First-principles data

Crystal; Symmetry; Functional; Remark; Result
KTaTeO6; P-31c; r²SCAN; -; "electrons per atom (filled shells, K 3p) 6.0; band centre from the valence band top (filled shells, K 3p) -10.11 eV; electrons per atom (filled shells, Ta 5d) 2.3; band centre from the valence band top (filled shells, Ta 5d) -3.16 eV; electrons per atom (filled shells, Te 5s) 0.7; band centre from the valence band top (filled shells, Te 5s) -8.66 eV"
Y5In2Si2; #64; r²SCAN; -; "states at the Fermi level per eV per atom of its element (Y 4d) 1.00; states at the Fermi level per eV per atom of its element (In 5s) 0.044; states at the Fermi level per eV per atom of its element (In 5p) 0.74; states at the Fermi level per eV per atom of its element (Si 3p) 0.18"
Cs2Br3Cl6; #15; r2SCAN+rVV10; -; "nearest neighbours (Br–Cl) 2.34 Å; nearest neighbours (Cs–Cl) 3.41 Å"
Sc4IrAl; #216; r²SCAN; -; "shear modulus 34.4 GPa; Young's modulus 91.0 GPa; Poisson ratio 0.32; density 5.26 g/cm³; hydrostatic bulk modulus 85.8 GPa; universal anisotropy index 0.32"
Ga2TiO5; #15; r²SCAN; -; "elastic constant (C11) 307 GPa; elastic constant (C12) 172 GPa; elastic constant (C13) 153 GPa; elastic constant (C22) 372 GPa; elastic constant (C23) 159 GPa; elastic constant (C33) 339 GPa"
Na3PmEr2S6; #12; r2SCAN shifted to the HSE06 gap; 4f levels left out; "onset of direct absorption at 1 per μm 3.95 eV; computed onset above band gap 0.76 eV; onset of direct absorption at 10 per μm 4.03 eV; direct absorption at 589 nm 0.00 per μm; efficiency of an ideal solar cell 0.5 μm thick by direct absorption 0.1 %"
Ta2VRh9; #123; r²SCAN; -; "unscreened plasma energy of free electrons 5.21 eV; least unscreened plasma energy over polarisations 4.88 eV; lowest plasmon 9.80 eV; sunlight absorbed by an opaque piece 35 %; daylight through a 10 nm film 9 %; width of hyperbolic range 0.00 eV"
Rb7EuFe6O2(PO4)8; #2; HSE; -; computed band gap 2.81 eV